Simulation summary

formula, space group, method, computed band gap [eV]
TlHHfF6, P1, DD-r2SCANH, 9.28
monoclinic calcium carbide-III, -, vdW-DF3-opt1, 2.13